compound  space group  system  theory  phonon frequency at which cumulative κ$_{lat}$ reaches 50% of the total [cm-1]  phonon frequency at which cumulative κ$_{lat}$ reaches 90% of the total [cm-1]
Sc$_2$O$_2$Se  P6$_3$/mmc, #194  at 600 K  r²SCAN  111  241